Computed values

* surface reaction NH₃(ads) → NH₂(ads) + H(ads) on Rh(211) precovered with 1.7 ethylcyclopentadienyl groups per nm², slab area 1.78 × 10⁻¹⁴ cm² per cell: rev-vdW-DF2 (remark: this method missed its lab check on clean surfaces' barriers; the clean surface's cell may differ in width) change in transition-state energy from the clean surface, with both energies relative to the gas 0.30 eV
* the reaction Ru(dmpd)2* → Ru(dmpd)* + dmpd* on Ru(0001) precovered with 7.5 NH per nm², 1.59 nm² cell, dmpd: 2,4-dimethylpentadienyl: r2SCAN+rVV10//rev-vdW-DF2 (remark: the same calculation in rev-vdW-DF2 missed its lab check on clean surfaces' barriers; the layer has a lower arrangement that the search missed; the saddle has no imaginary mode on a rigid slab; the clean surface's value is doubtful; the clean surface was searched harder than the layer; the saddle is mainly another motion than the bond's breaking; it binds differently on the clean surface) change in transition-state energy from the clean surface, with both energies relative to the gas 2.66 eV
* surface reaction (CH₃)₂NNH₂(ads) + O(ads) → CH₃N(CH₂)NH₂(ads) + OH(ads) on Mo(110) bearing 10.7 preadsorbed O per nm², slab area 1.12 × 10⁻¹⁴ cm² per cell: rev-vdW-DF2 (remark: this method missed its lab check on clean surfaces' barriers; the layer has a lower arrangement that the search missed; the layer rearranges into a higher form than its reference, and a lower one may exist) change in transition-state energy from the clean surface, with both energies relative to the gas 1.04 eV
* dissociation of adsorbed O₂ into 2 adsorbed O on Ir(111) precovered with 2.5 N,N'-dimethylacetamidinate per nm², 1.61 nm² cell, Me-amd: N,N'-dimethylacetamidinate: rev-vdW-DF2 (remark: this method missed its lab check on clean surfaces' barriers; the clean surface's cell may differ in width) change in transition-state energy from the clean surface, with both energies relative to the gas -0.40 eV